CoH(PF<sub>3</sub>)<sub>4</sub> adsorbed on the Si-terminated CoSi<sub>2</sub>(111) surface by rev-vdW-DF2 => maximum Co-P bond length within the adsorbate 2.08 Å, maximum F-P bond length within the adsorbate 1.58 Å, Co–H bond length in the adsorbate 1.51 Å
4H-carborundum in P6<sub>3</sub>mc, W at an interstitial site, net spin 0 μB at charge +4 and 1 μB at charge +3 by HSE06 (remark: an unsure charge correction; such barriers missed their lab check, and real ones can be far lower) => hole capture barrier E<sub>b</sub> (classical, CCD, initial charge state q = +3) 0.07 eV, Marcus activation energy for hole capture by the defect in charge state +3 0.07 eV
gas-phase ligand-exchange reaction NbBr<sub>5</sub> + SiH<sub>3</sub>N(CH<sub>3</sub>)<sub>2</sub> → Nb(N(CH<sub>3</sub>)<sub>2</sub>)Br<sub>4</sub> + SiH<sub>3</sub>Br by PBE0-D3(BJ)//ωB97X-D3(BJ) (remark: not checked against measurements) => 298 K reaction enthalpy -45.2 kJ mol⁻¹
gas-phase NbBr<sub>4</sub> fragmenting into NbBr<sub>3</sub> and atomic bromine by B2GP-PLYP-D3(BJ)//ωB97X-D3(BJ) (remark: not checked against measurements) => D_0 3.67 eV
bare Ru(0001), reaction Ru(EtCp)2 → C14H17Ru* + H* (by C-H scission; Ru(EtCp)2 = bis(ethylcyclopentadienyl)ruthenium) at a full inhibitor layer of trichloro(propyl)silane (bound by Si(nPr)Cl3 → SiC3H7Cl* + 2 Cl*; 1.3 per nm²), 1.57 nm² cell, gas at 10 Pa by transition-state theory on r²SCAN+rVV10 (remark: not checked against measurements; from a constrained structure, not a true saddle; the inhibitors move aside, over an unknown barrier; with estimated vibrations) => Arrhenius activation energy of the reaction from the adsorbed state at 250 °C 0.81 eV, log10(A / s⁻¹) for the reaction from the adsorbed state at 250 °C 13.1, lg(k/s⁻¹) for the reaction starting from the adsorbed state, 250 °C 5.3, log10 k<sub>r</sub> (reverse reaction, k<sub>r</sub> in s⁻¹) at 250 °C -1.7, lg of the reactive collision probability at the surface at 250 °C 0.0
an isolated pair of neutral Ti and Sn atoms, lowest electronic state found, spin-unrestricted by scalar-relativistic r²SCAN => 2M_S at R = 0.6 Å 2, 2M_S at R = 0.7 Å 2, 2M_S at R = 0.8 Å 2, 2M_S at R = 0.9 Å 2, 2M_S at R = 1 Å 2, 2M_S at R = 1.1 Å 2
atomic N adsorbed on fluorinated rutile SnO2(110), with 4.7 terminal F and 4.7 bridging F per nm², coverage 0.78 per nm² by r²SCAN+rVV10 (remark: at best metastable, as a reacted form is lower in r2SCAN+rVV10) => net QTAIM charge of the adsorbate 0.01 e, change in vacuum level on adsorption -0.04 eV, magnitude of the net Hirshfeld spin moment on the adsorbate 2.92 Bohr magnetons
aqueous conversion of [Cr(OH)(H2O)4]⁺ (square pyramidal, quintet) to [Cr(OH)(H2O)5]⁺ (octahedral, quintet), balanced by liquid water by r²SCAN-D4/SMD//B3LYP-D4 with no outer waters (remark: not checked against measurements) => standard Gibbs free energy change at 25 °C 10.8 kJ mol⁻¹
gas-phase reaction ZnCl<sub>2</sub> + HI → ZnClI + HCl by ωB97M-V//ωB97X-D3(BJ) => 298 K reaction enthalpy -22.8 kJ mol⁻¹, reaction Gibbs free energy (T = 100 °C, p = 1 bar) -24.0 kJ mol⁻¹, reaction Gibbs free energy (T = 200 °C, p = 1 bar) -24.2 kJ mol⁻¹, reaction Gibbs free energy (T = 300 °C, p = 1 bar) -24.4 kJ mol⁻¹, reaction Gibbs free energy (T = 400 °C, p = 1 bar) -24.5 kJ mol⁻¹
Al_In-H complex near the a-HfO<sub>2</sub>/a-In<sub>2</sub>O<sub>3</sub> interface, 0.3 Å into the amorphous In2O3 from interface 1 by r2SCAN (remark: one site in one model; not checked against measurements) => binding energy with respect to atomic H (positive = exothermic binding) at E<sub>F</sub> = E<sub>V</sub> of amorphous In<sub>2</sub>O<sub>3</sub> 4.60 eV, E<sub>bind</sub> of H (isolated-atom reference, positive = stable against loss of the atom), E<sub>F</sub> at mid-gap of amorphous In<sub>2</sub>O<sub>3</sub> 4.03 eV, energy gain on capture of a free H atom (positive if bound), Fermi level at the a-In<sub>2</sub>O<sub>3</sub> conduction band minimum 3.47 eV
elemental rhodium (Rh) in Fm-3m, under a constant hydrostatic pressure of 4 GPa, in shear on (111) along [11-2], other stresses relaxed, stress and strain counted from the hydrostatic state by r2SCAN => τ<sub>true</sub> at shear strain γ = 17.5% 12.7 GPa
Ti(CH3CH(CH3)O)2 adsorbed on Si-terminated C49-TiSi2(021) (axes a < c < b) by rev-vdW-DF2 (remark: the surface itself rearranges) => d<sub>min</sub>(Ti–Si), adsorbate Ti to surface Si 2.51 Å, nearest-neighbour distance from adsorbate Ti to surface Ti 3.05 Å, d<sub>min</sub>(O–Ti), adsorbate O to surface Ti 2.02 Å, d_C–C of the adsorbed species 1.52 Å, maximum Ti-O bond length within the adsorbate 1.96 Å, maximum C-O bond length within the adsorbate 1.47 Å
alpha-aluminum(III) oxide, oxygen divacancy, charge +1, spin 1/2, about Ci symmetry by r²SCAN on HSE06 geometries => total aluminum spin population 0.70 electrons, total oxygen spin population 0.30 electrons
an adlayer of NH3 on Al-terminated Al3Ti(110), 1.4 nm² cell by rev-vdW-DF2 (remark: at best metastable in rev-vdW-DF2) => work function at a coverage of 5.7 per nm² 2.23 eV, average Bader charge per adsorbate at a coverage of 5.7 nm⁻² -0.20 e
the gas-phase dissociation ZnCl(OH) → ZnCl + OH by r²SCAN-D4//ωB97X-D3(BJ) (remark: not checked against measurements) => D_0 4.02 eV
OSG network (SiCOH) of composition Si<sub>27</sub>C<sub>18</sub>O<sub>45</sub>H<sub>54</sub> with 1.5 silicon atoms per CH3 group, one Xe atom, at one cell's bottleneck, centred 2.39 Å from the nearest atom of the undisturbed glass, closest contact Xe to H 2.91 Å, at the transition state by r²SCAN+rVV10 (remark: the glass is a bond-switching model) => rigid-host harmonic ω<sub>max</sub> of the guest 90 cm-1, 2nd highest harmonic vibrational wavenumber of the guest in the rigid glass 70 cm-1
polar orthorhombic Hf<sub>0.5</sub>Zr<sub>0.5</sub>O<sub>2</sub> (space group Pca2_1) with 3.12% of the cations replaced by Y and 3.12% by Ta, stress-free, one quasi-random Hf15Zr15YTaO64 cell, uniform polarization reversal with the polar and spacer layers swapping roles by r²SCAN+rVV10 (remark: not checked against measurements; another path to the same state is lower) => polarization reversal barrier 90.8 meV per formula unit
underdense amorphous InGaZnO<sub>4</sub> of density 5.53 g/cm³, O atom (bonded to 1 In and 3 Zn; to 2 In and 2 Zn without the defect; 3.54 Å from the defect) at an O vacancy (charge +2; the missing O was bonded to 1 In and 3 Zn; nearest metals Zn at 2.1 Å, In at 2.2 Å, Zn at 2.7 Å, Zn at 2.8 Å and Ga at 3.3 Å) by r2SCAN (remark: not checked against measurements; a learned potential made the glass; without the cell's charged background, about 0.2 eV higher per unit of positive charge; with the core hole its sign may differ) => initial-state O 1s core-level binding energy shift relative to the O average in the defect-free film 0.20 eV, defect-induced initial-state shift in the O 1s binding energy of the same atom 0.39 eV
PhSH adsorbed on bare θ-TaN(0001), ending in Ta, coverage 1.12 per nm², intact by vdW-DF2 (remark: the same calculation in r2SCAN+rVV10 missed its lab check; the surface is metastable, as it has a lower form; at best metastable, as a reacted form is lower in r2SCAN+rVV10) => adsorption energy, negative when adsorption is favourable -1.92 eV
P on In's site near the interface of Al2O3 on In-terminated InP(001), 0.9 Å into the InP from interface 1, the upper cation-terminated (001) face of InP against Al2O3, at a site bonded to 3 O + 2 P, Fermi level at the VBM of InP, against black P and tetragonal In by HISS (remark: one site in one model; a hybrid's energy for a metal is a doubtful reference; not checked against measurements) => defect formation energy in charge state 0 3.03 eV, defect formation energy in charge state -1 4.21 eV
In-Ga-Zn oxide (amorphous, 2:1:3 metal atomic ratio), Zn atom (bonded to 4 O; 2.59 Å from the defect) at interstitial H (charge -1; as a hydroxyl; nearest metals Ga at 2.4 Å, Zn at 2.5 Å, Zn at 2.5 Å, In at 2.5 Å and Zn at 2.6 Å) by HSE06 on r²SCAN geometries (remark: such values missed their lab check; a learned potential made the glass; it may ionize in a larger cell; metals trap two of the electrons, and in HSE06 such forms are almost never as stable as charge +1; includes a lasting rearrangement of the glass) => ⁶⁷Zn quadrupole coupling C_Q (eQV_zz/h) -27.2 MHz
gas-phase ion-pair formation e⁻ + BuPO3H2 → nBu⁺ (rearranged) + PO(OH)2⁻ + e⁻, parent molecule: butylphosphonic acid by r²SCAN-D4//ωB97X-D3(BJ) (remark: not checked against measurements) => thermochemical onset at 0 K 8.51 eV
Mo<sub>3</sub>Al in Pm-3n, F at an interstitial site, another low site, F next to 1 Al and 3 Mo, 1.47 Å from the nearest ideal Al site by RPBE on rescaled r²SCAN geometries (remark: not checked against measurements) => energy relative to the most stable r2SCAN site (F with 1 Al and 3 Mo neighbors) excluding zero-point energy 0.05 eV
single Cr atom on suspended 1H-MoS<sub>2</sub> monolayer with a 21.8° 5-7 tilt grain boundary having Mo-Mo bonds, where it lands by r²SCAN+rVV10 => q<sub>Bader</sub>(Cr) 0.94 e, μ_Cr (Hirshfeld) 3.42 Bohr magnetons, net magnetic moment (spin) 4 Bohr magnetons, nearest-neighbor Cr–S distance 2.27 Å, nearest-neighbor Cr–Mo distance 2.66 Å
unsupported (111) nanosheet comprising 2 cationic layers of orthorhombic Pca21-Hf<sub>0.5</sub>Zr<sub>0.5</sub>O<sub>2</sub>, polar axis c, Hf and Zr in alternate planes, with 4 H2O taken up on each face per 45 Å² cell by LDA on r²SCAN+rVV10 geometries (remark: the same calculation in r2SCAN+rVV10 missed its lab check; includes the effect of the field from its faces' net charge) => ΔE per adsorbed H<sub>2</sub>O with respect to the clean film (negative when adsorption is favored) -1.525 eV
first transition state in the aqueous cleavage of the Si-O bond of Si(OH)F2-OSiH3 (a cluster model of SiO2) by OH⁻ with N(CH3)4⁺, 3 further explicit waters, etchant at 1 mol/L, its parts already together, associative path; at this point: Si-O forms and 2 H transfers by B3LYP-D4/C-PCM => interatomic distance r(Si-O) for the bond to the departing group 1.629 Å, magnitude of the imaginary vibrational frequency 190 cm-1, d(Si–O) of the forming bond 2.253 Å, ∠(incoming group···central atom–leaving group) 83 degrees
perovskite-type BaTiO<sub>3</sub> in which calcium replaces 2 of the barium atoms in 8 formula units, one quasi-random cell, stress-free, space group P4mm, pseudocubic axes a ≤ b ≤ c by LDA (remark: not checked against measurements) => length of lattice vector a 3.893 Å, lattice parameter b 3.893 Å, lattice constant c 3.971 Å, volume per formula unit 60.19 Å3
hydroxyl-terminated monoclinic HfO<sub>2</sub>(-111) with 2.3 terminal and 2.3 bridged OH per nm², band of the symmetric W-F stretch of F bonded to W (mixed with the bend of OH bonded to two Hf; one mode per cell) at the reacting site after the step O-H* + WF6 → O-WF5* + HF, 1.3 nm² cell by PBEsol (remark: not checked against measurements; the product may have lower forms; rough, from few k-points) => sum of the two in-plane components of the infrared intensity per cell 38 km/mol
amorphous SiO2 with 4.1 OH per nm², reaction O-H* + SiH(NMe2)3 → O-SiH(NMe2)2* + HNMe2 (SiH(NMe2)3 = tris(dimethylamino)silane), 1.45 nm² cell by optB88-vdW//r²SCAN+rVV10 (remark: not checked against measurements; one patch of a glass that a learned potential made; the slab has a lower form) => E(adsorbed products) − E(separated reactants) -1.43 eV, ΔE, separated reactants → separated products -1.11 eV, gaseous product desorption energy 0.32 eV
carbon (C) in Fd-3m, knocked-on carbon atom, bonded to 4 C, 184-atom cell at 0 K, kicked along [-1 -0.48 0.9], 16° from pointing at a bonded neighbour, on a line that passes 0.4 Å from the C atom 1.5 Å ahead by r²SCAN molecular dynamics => greatest distance of the primary recoil atom from its original site for an initial kinetic energy of 51.4 eV 1.75 Å, greatest distance of the primary recoil atom from its original site for an initial kinetic energy of 56.3 eV 2.23 Å, greatest distance of the primary recoil atom from its original site for an initial kinetic energy of 61.6 eV 2.28 Å
benzotriazole adsorbed on Si(111), with one H on each top Si atom, coverage 0.87 per nm², intact by RPBE-D3//r²SCAN+rVV10 (remark: not checked against measurements) => adsorption energy, negative when adsorption is favourable -0.42 eV
the gas-phase dissociative ionization e⁻ + WS → W + S⁺ + 2 e⁻ by ωB97M-V//ωB97X-D3(BJ) (remark: not checked against measurements; includes a large, rough spin-orbit shift; a ground state's spin is unsure) => thermochemical onset at 0 K 15.48 eV